Simulation summary

alpha-quartz SiO₂ (P3₂21), platinum interstitial defect (Ptᵢ), charge -1, spin 1/2, about C1 symmetry, nucleus: O with 2 Si at 1.62 to 1.63 Å and 1 Pt at 2.34 Å, 2.34 Å from the atom with the most spin by hybrid DFT (HSE06) (remark: this charge is never the stable one) => Fermi contact hyperfine coupling a_iso of ¹⁷O -29.0 MHz, uniaxial hyperfine constant b of the oxygen-17 nucleus (A∥ = a + 2b) -3.55 MHz, eQV_zz/h at the ¹⁷O nucleus -5.37 MHz, EFG asymmetry parameter η 0.50, site spin magnetisation (Voronoi-cell integration) 0.032 electrons, net s-electron spin within the atom's projector augmented-wave sphere 0.003 electrons